DFT results

Calculations on Na<sub>2</sub>CuSbS<sub>4</sub> [Amm2] with MACE-MPA-0 (machine-learned potential) (remark: doubtful: it relaxed to a cell whose proportions differ from the given one's by over 8%) yield a bulk modulus B of 28 GPa.

Calculations on NaSr<sub>2</sub>Fe<sub>2</sub>N<sub>3</sub> [Cc] with PET-OMat-S (machine-learned potential) yield a bulk modulus B of 58 GPa.